Computed values

r²SCAN predicts that BaSr2Mg2 (P4/mbm) has an interband ε2 at 0.5 eV of 57, an interband ε2 at 0.75 eV of 49, an interband ε2 at 1 eV of 27, an interband ε2 at 1.25 eV of 18, an interband ε2 at 1.5 eV of 12 and an interband ε2 at 2 eV of 9.1.